| Compound | Case | Theory | Remark | Adsorption energy before reaction (negative if bound) [eV] | Reaction energy (from the separated reactants to the product) [eV] | Reaction energy (from the separated reactants to the product, at the best site found) [eV] |
|---|---|---|---|---|---|---|
| hydroxylated α-cristobalite SiO2(101) with 4.9 single silanols per nm² | reaction O-SiH2(NEt2)* + O3 → O-SiH(NEt2)(OOOH)* (oxidant's insertion; following O-H* + SiH2(NEt2)2 → O-SiH2(NEt2)* + HNEt2; the grafted Si is bonded to one O of the surface), 1.63 nm² cell | RPBE//r2SCAN+rVV10 | not checked against measurements | -0.07 | -2.89 | -2.80 |